Computed values

When a neutral Ru vacancy (next to 2 Mo, 5 Ru, 2 Ta and 4 W) in Ta2W2MoRu5 (P2/m) (30-atom cell, from the pure elements) is calculated with r2SCAN meta-GGA, the formation energy is 2.48 eV.
We ran LAK on a neutral Zr-on-Hf antisite (next to 9 Hf and 5 Pd) in Hf3ZrPd2 (P4mm) (24-atom cell, from the pure elements) (remark: doubtful: it includes the strain energy of another functional's geometry) and found that its formation energy is 0.08 eV.
When neutral Cu on the Zr site (CuZr) (20-fold site) in monoclinic ZrCu3 (C2/m) (36-atom supercell, Zr-rich conditions) is calculated with PET-OMAD-S (machine-learned potential), the formation energy is 1.66 eV.
We ran HSE06 hybrid DFT on the neutral Y vacancy (VY) (12-fold site) in hexagonal Y6RuSb2 (P-62m) (vs. pure elements, 27 atoms/cell) (remark: doubtful: it includes the strain energy of another functional's geometry) and found that its formation energy is 2.01 eV.
When neutral Se on the Te site (SeTe) (next to 3 Cd and 1 Pb) in orthorhombic PbCd3SeTe3 (Pmm2) (vs. pure elements, 32 atoms/cell) is calculated with vdW-DF3-opt2 (remark: doubtful: it includes the strain energy of another functional's geometry), the formation energy is -0.32 eV.
When a neutral Zr-on-Pd antisite (site 3 of 4) in Hf2ZrPd9 (P4/mmm) (24-atom cell, from the pure elements) is calculated with HSE06 hybrid DFT (remark: doubtful: it includes the strain energy of another functional's geometry), the formation energy is 2.65 eV.
We ran SCAN+rVV10 on a neutral Y-on-Sn antisite (9-fold site) in La2Y4Sn3O2 (I4/mmm) (33-atom cell, from the pure elements) (remark: doubtful: it includes the strain energy of another functional's geometry) and found that its formation energy is 3.85 eV.
We ran DFT (PBEsol) on neutral Zn on the La site (ZnLa) in tetragonal La2AgZn4Ge3 (P-4m2) (vs. pure elements, 30 atoms/cell) and found that its formation energy is 3.50 eV.
We ran HSE06 hybrid DFT on neutral F in an interstitial position (F_i) in hexagonal RbNiBr3 (P63/mmc) (vs. pure elements, 30 atoms/cell) (remark: not the ground state; doubtful: it includes the strain energy of another functional's geometry) and found that its formation energy is 0.25 eV.
We ran r2SCAN+SOC on the neutral Nb vacancy (VNb) (site 1 of 3) in orthorhombic Nb5Ge (Cmmm) (24-atom supercell, Ge-rich conditions) (remark: doubtful: it includes the strain energy of another functional's geometry) and found that its formation energy is 1.40 eV.
When neutral Li on the Ca site (LiCa) (8-fold site) in monoclinic Li4Ca3Si2N6 (C2/m) (vs. pure elements, 30 atoms/cell) is calculated with r2SCAN+D3(BJ) (remark: doubtful: it includes the strain energy of another functional's geometry), the formation energy is 2.72 eV.
We ran SevenNet-l3i5 (machine-learned potential) on a neutral Ge-on-V antisite in VCoGe (F-43m) (24-atom cell, from the pure elements) and found that its formation energy is 0.85 eV.
We ran DFT (PBEsol) on a neutral Pd-on-Ni antisite in MgScPdNi (F-43m) (32-atom cell, from the pure elements) and found that its formation energy is -1.02 eV.
We ran N12 on the neutral Se vacancy (VSe) (next to 3 Ba, 1 Pb and 2 Sr) in monoclinic Ba2SrPbSe4 (P2/m) (vs. pure elements, 32 atoms/cell) (remark: doubtful: it includes the strain energy of another functional's geometry) and found that its formation energy is 3.78 eV.
When neutral C in an interstitial position (C_i) in orthorhombic Mg3RhAg (Cmcm) (vs. pure elements, 30 atoms/cell) is calculated with PET-OMat-S (machine-learned potential), the formation energy is 1.57 eV.
We ran DFT-LDA on neutral In on the Ti site (InTi) (11-fold site) in tetragonal Ti5InGa2 (I4/mcm) (vs. pure elements, 32 atoms/cell) (remark: doubtful: it includes the strain energy of another functional's geometry) and found that its formation energy is 0.25 eV.